Computed values

MgZrCo2Ni2 (Imm2, no. 44), (1+1) SL by PET-OMat-S (machine-learned potential) → θD from elastic constants 435.8 K
In3Ga3P4As2 (C222, no. 21), (1+1) SL by MACE-MPA-0 (machine-learned potential) → θD from elastic constants 296.0 K
ZrTiMn2Co2 (Imm2, no. 44), (1+1) SL by PET-OMat-S (machine-learned potential) → θD from elastic constants 373.7 K
SrY2Se2S2 (P2/m, no. 10), (1+1) SL by PET-MAD-S 1.6+D3(BJ) (machine-learned potential) → θD from elastic constants 298.1 K
UAs2O6 (C2/m, no. 12) by MACE-MPA-0+D3(BJ) (machine-learned potential) → θD from elastic constants 287.5 K
LiSmTeSe (R3m, no. 160), (1+1) SL by PET-OMat-S (machine-learned potential) → θD from elastic constants 190.4 K
Zr2CN (P4/mmm), 1 + 1 superlattice by DFT-r2SCAN → θD from elastic constants 733.9 K
Eu2HFCl2 (P-4m2, no. 115), (1+1) SL by SevenNet-0 (machine-learned potential) → θD from elastic constants 242.7 K
KAlSb (C2/m, no. 12) by PET-OMAD-S (machine-learned potential) → θD from elastic constants 173.8 K
La2CoNiCu2Si4 (P4mm, no. 99), (1+1) SL by PET-OMat-S (machine-learned potential) → θD from elastic constants 391.1 K
YLuNi4Sb2 (P-6m2, no. 187), (1+1) SL by PET-OMat-S (machine-learned potential) → θD from elastic constants 303.9 K
Nb3TaTiMo2 (R3m, no. 160), (1+1) SL by PET-OMat-S (machine-learned potential) → θD from elastic constants 234.9 K
Cu2AgIn (Pmmn, no. 59) by PET-OMAD-S (machine-learned potential) → θD from elastic constants 262.8 K
Fe3Pt (Pmmn, no. 59) by PET-OMat-S (machine-learned potential) → θD from elastic constants 366.5 K
V3Cr3Au2 (R32, no. 155), (1+1) SL by SevenNet-0 (machine-learned potential) → θD from elastic constants 280.8 K
LaCeAu2Sb2Bi2 (Pmm2, no. 25), (1+1) SL by MACE-MPA-0 (machine-learned potential) → θD from elastic constants 180.6 K